Calculations on Pt3LaGe2 [P6_3/mmc] with r2SCAN yield a V_zz at the La nucleus of -3.35 ×10²¹ V/m², a La quadrupolar asymmetry parameter η_Q of 0.00, a modulus of the lanthanum nuclear quadrupole coupling e²Qq/h of 16.7 MHz, a highest nuclear quadrupole resonance frequency of lanthanum of 3.57 MHz, a V_zz at the Ge nucleus of 4.62 ×10²¹ V/m² and a Ge quadrupolar asymmetry parameter η_Q of 0.00.

With r2SCAN, we obtain for CeAsO4Cl [C2/m] a V_zz at the Cl nucleus of -4.96 ×10²¹ V/m², a Cl quadrupolar asymmetry parameter η_Q of 0.88, a modulus of the chlorine nuclear quadrupole coupling e²Qq/h of 9.81 MHz and a highest nuclear quadrupole resonance frequency of chlorine of 5.50 MHz.

With r2SCAN+rVV10, we obtain for Ba3TeSe2 [Immm] a V_zz at the Te nucleus of 2.49 ×10²¹ V/m², a Te quadrupolar asymmetry parameter η_Q of 0.72, a V_zz at the Se nucleus of 1.26 ×10²¹ V/m² and a Se quadrupolar asymmetry parameter η_Q of 0.49.

Calculations on TaPdTe5 [Cmcm] with r2SCAN+rVV10 yield a V_zz at the Pd nucleus of -2.00 ×10²¹ V/m², a Pd quadrupolar asymmetry parameter η_Q of 0.39, a modulus of the palladium nuclear quadrupole coupling e²Qq/h of 31.9 MHz, a highest nuclear quadrupole resonance frequency of palladium of 9.30 MHz, a V_zz at the Ta nucleus of -7.86 ×10²¹ V/m² and a Ta quadrupolar asymmetry parameter η_Q of 0.48.

Calculations on Ba2Mg4AgIn3 [P-4m2] with r2SCAN yield a V_zz at the Ba nucleus of -3.16 ×10²¹ V/m², a Ba quadrupolar asymmetry parameter η_Q of 0.68, a modulus of the barium nuclear quadrupole coupling e²Qq/h of 18.0 MHz, a highest nuclear quadrupole resonance frequency of barium of 9.68 MHz, a V_zz at the Ag nucleus of 9.41 ×10²¹ V/m² and an Ag quadrupolar asymmetry parameter η_Q of 0.00.

Calculations on PtPd2Fe [P4/mmm] with r2SCAN yield a V_zz at the Fe nucleus of 2.15 ×10²¹ V/m², a Fe quadrupolar asymmetry parameter η_Q of 0.00, a V_zz at the Pd nucleus of 2.88 ×10²¹ V/m², a Pd quadrupolar asymmetry parameter η_Q of 0.00, a modulus of the palladium nuclear quadrupole coupling e²Qq/h of 46.0 MHz and a highest nuclear quadrupole resonance frequency of palladium of 13.8 MHz.

Calculations on MgNa4Ge2Se6 [C2] with r2SCAN yield a V_zz at the Mg nucleus of 0.20 ×10²¹ V/m², a Mg quadrupolar asymmetry parameter η_Q of 0.93, a modulus of the magnesium nuclear quadrupole coupling e²Qq/h of 0.983 MHz, a highest nuclear quadrupole resonance frequency of magnesium of 0.263 MHz, a V_zz at the Ge nucleus of -5.68 ×10²¹ V/m² and a Ge quadrupolar asymmetry parameter η_Q of 0.05.

Calculations on Ru5V4Zr [P4/mmm] with r2SCAN yield a V_zz at the Zr nucleus of -8.77 ×10²¹ V/m², a Zr quadrupolar asymmetry parameter η_Q of 0.00, a modulus of the zirconium nuclear quadrupole coupling e²Qq/h of 37.3 MHz and a highest nuclear quadrupole resonance frequency of zirconium of 11.2 MHz.